Simulation summary

MgAg₂Cl₂I₂ [I4/mmm] (at a pressure of 1.5 GPa) was studied in HSE06, where its calculated band gap equals 2.73 eV.
InSnBa₂ [Cm] (-1.5% [100] uniaxial strain) was studied in LDA, where its density of states within about 0.2 eV of the Fermi level equals 0.715 states/eV per atom and its mean Fermi velocity equals 3.466 10⁵ m/s.